Computed values

- Zr5Hf2B4N4 (space group P6_3/mmc, #194): r²SCAN formation energy -1.5 eV atom⁻¹